Simulation summary

According to HSE06 hybrid DFT, KLi5H4At2 (C222) has a theoretical energy gap of 4.1 eV. At the HSE06+D3 level, CuAuS4Cl2 (No. 5) shows a theoretical energy gap of 1.5 eV. According to B1WC, Rb4SSe (No. 123) has a theoretical energy gap of 2.9 eV. According to HSE06 hybrid DFT, SrMgCu2 (R-3m) has a theoretical energy gap of 0.0 eV. According to r2SCAN+SOC, YAu5 (No. 216) has a theoretical energy gap of 0.0 eV. According to GW (G₀W₀@r2SCAN), CaZn2PBr3 (Pm) has a theoretical energy gap of 3.4 eV. According to r2SCANh, GaB2P2Sb (P3m1) (at 10 GPa) has a theoretical energy gap of 0.6 eV. At the r2SCAN+D4 level, InGa3P2As2 (No. 156) (pressurized to 2 GPa) shows a theoretical energy gap of 1.1 eV. According to evGW@r2SCAN, CsKH2S2 (No. 6) (biaxial ε∥ = +1%, (100) plane) has a theoretical energy gap of 6.4 eV. According to HSE06 hybrid DFT, Hg3S2Se (No. 36) has a theoretical energy gap of 0.3 eV. At the TM level, Ta4C2SiGe (No. 187) shows a theoretical energy gap of 0.0 eV. According to DFT-LDA, Cs2K2Cd4AsP3 (No. 8) (pressurized to 2 GPa) has a theoretical energy gap of 0.1 eV. According to WC, Ba4As2HBr (R-3m) (+1.5% biaxial strain in the (0001) plane) has a theoretical energy gap of 1.3 eV. At the HSE06 hybrid DFT level, RbLiCd3O4 (Cm) shows a theoretical energy gap of 2.1 eV. At the M06-SX level, Li2CdSnBr6 (No. 146) (biaxial ε∥ = +1.5%, (10-10) plane) shows a theoretical energy gap of 3.6 eV. At the SCAN0 level, rock-salt CdS (+2% biaxial (001) strain at constant perpendicular cell length) shows a theoretical energy gap of 2.0 eV. As measured, unstrained CdS (phase not stated) has a band gap of 2.42 eV (direct, bulk). According to DFT (PBEsol), KYSe2 (No. 160) has a theoretical energy gap of 1.9 eV. According to evGW0@r2SCAN, MgCdS2 (No. 160) (under uniaxial strain of +0.5% in the [0001] direction) has a theoretical energy gap of 3.5 eV. According to DSH+SOC, Cd4Hg2Se2TeS3 (No. 5) has a theoretical energy gap of 1.2 eV. At the LDA+SOC level, BaCo2Sn2 (No. 139) shows a theoretical energy gap of 0.0 eV. At the r2SCAN50 level, Sr2AuO2Cl (R-3m) shows a theoretical energy gap of 6.8 eV. At the DD-RSH-CAM level, KIF (No. 139) shows a theoretical energy gap of 3.9 eV. At the vdW-DF3-opt1 level, Ti3TeSe5 (No. 157) shows a theoretical energy gap of 0.0 eV. According to B1WC, GaAl4As3Sb2 (No. 160) has a theoretical energy gap of 1.3 eV.